Computed values

r2SCAN meta-GGA predicts that the complex formed by antimony substituting for silicon and phosphorus substituting for germanium (SbSi–PGe) in zinc-blende SiGe (chemically ordered alloy, defect charge 0, point group C_3v) has an average P–Si bond length (3 bonds of the defect P, 64-site supercell, single k-point) of 2.253 Å and a net μ_spin of 0 μB.